Calculations on dissociative electron capture by SnH(NH2) in the gas phase giving SnH + NH2⁻ with ωB97M-V//ωB97X-D3(BJ) (remark: not checked against measurements) yield a thermodynamic energy threshold E_thr at 0 K of 2.50 eV. Calculations on the gas-phase dissociative ionization e⁻ + AlCpCl2 → AlCl2⁺ + Cp + 2 e⁻ with B2GP-PLYP-D3(BJ)//ωB97X-D3(BJ) (remark: not checked against measurements) yield a thermodynamic energy threshold E_thr at 0 K of 11.22 eV. With B2GP-PLYP-D3(BJ)//ωB97X-D3(BJ), we obtain for the gas-phase dissociative electron attachment e⁻ + SnCl2(NHMe2) → SnCl(NHMe2)⁻ (as loosely held pieces) + Cl (remark: not checked against measurements) a thermodynamic energy threshold E_thr at 0 K of 3.51 eV. With B2GP-PLYP-D3(BJ)//ωB97X-D3(BJ), we obtain for the gas-phase ion-pair formation e⁻ + ZrCp(NH2)2 → Zr(NH2)2⁺ + Cp⁻ + e⁻ (remark: not checked against measurements) a thermodynamic energy threshold E_thr at 0 K of 8.87 eV. Calculations on the gas-phase dissociative electron attachment e⁻ + La(vinyl)Cl2 → La(vinyl)Cl⁻ (rearranged) + Cl with r2SCAN-D4//ωB97X-D3(BJ) (remark: not checked against measurements) yield a thermodynamic energy threshold E_thr at 0 K of 4.53 eV. With r2SCAN-D4//ωB97X-D3(BJ), we obtain for the gas-phase dissociative electron attachment e⁻ + RuI2(CO)3 → RuI2(CO)2⁻ + CO (remark: not checked against measurements) a thermodynamic energy threshold E_thr at 0 K of -1.74 eV. With B2GP-PLYP-D3(BJ)//ωB97X-D3(BJ), we obtain for electron-attachment-induced dissociation of gaseous AuF into F⁻ and a neutral gold atom (remark: not checked against measurements) a thermodynamic energy threshold E_thr at 0 K of -0.45 eV. Calculations on the gas-phase dissociative electron attachment e⁻ + TiF2(NMe2)2 → TiF(NMe2)2 + F⁻ with r2SCAN-D4//ωB97X-D3(BJ) (remark: not checked against measurements) yield a thermodynamic energy threshold E_thr at 0 K of 3.00 eV. With PBE0-D3(BJ)//ωB97X-D3(BJ), we obtain for the electron-impact fragmentation of ZrCl4(OH2) gas into the cation ZrCl3(OH2)⁺ and the atomic anion Cl⁻ (remark: not checked against measurements) a thermodynamic energy threshold E_thr at 0 K of 7.59 eV. Calculations on Br-atom loss on electron ionization of gaseous SO2Br (products: SO2⁺ + Br + 2 e⁻) with PBE0-D3(BJ)//ωB97X-D3(BJ) (remark: not checked against measurements) yield a thermodynamic energy threshold E_thr at 0 K of 12.53 eV. With CCSD(T)//ωB97X-D3(BJ), we obtain for the gas-phase ion-pair formation e⁻ + AlHMeCl → AlHCl⁺ + CH3⁻ + e⁻ (remark: not checked against measurements) a thermodynamic energy threshold E_thr at 0 K of 10.89 eV. With PBE0-D3(BJ)//ωB97X-D3(BJ), we obtain for the gas-phase ion-pair formation e⁻ + Rh(CO)(PF3) → Rh(CO)⁺ + PF3⁻ + e⁻ (remark: not checked against measurements) a thermodynamic energy threshold E_thr at 0 K of 9.62 eV.